compound & symmetry & system & theory & lattice constant a [Å] & lattice constant b [Å] & lattice constant c [Å] & mean distance from the doped site to its 4 nearest neighbours [Å] & change in volume per atom [%] \\
\hline
Cr3C2 & Cmcm & V substituting for Cr (site 1 of 2), 1 in 18 & r²SCAN & 2.812 & 9.165 & 6.877 & 1.983 & 0.545 \\